{"formula": "SrHgAs2O7", "sg": "P-1", "xc": "r2SCAN", "slope of E_g versus pressure [meV/GPa]": 24.3, "calculated band-gap deformation potential dE_g/d ln V [eV]": -1.69, "calculated logarithmic volume derivative of the minimum direct bandgap [eV]": -1.67, "bulk modulus [GPa]": 69.3}
{"formula": "Y₆CSe₂S₃", "sg": "C2/m, #12", "xc": "r2SCAN", "mean Bader atomic volume of yttrium [Å³]": 15.4, "mean Bader atomic volume of carbon [Å³]": 22.0, "mean Bader atomic volume of selenium [Å³]": 30.2, "mean Bader atomic volume of sulfur [Å³]": 27.9}
{"formula": "TiCu₂BaS₄", "sg": "I222, #23", "xc": "r2SCAN", "ΔE(VB1–VB2) [eV]": 1.22}
{"formula": "GaInS₃", "sg": "Cmc2₁, #36", "xc": "r2SCAN+rVV10 shifted to the HSE06 gap", "static refractive index n(0)": 2.46, "optical dielectric constant": 6.08, "refractive index n (λ = 589 nm)": 2.61, "optical anisotropy Δn in the long-wavelength limit": 0.100, "Δn(589 nm)": 0.103, "Abbe value": 13}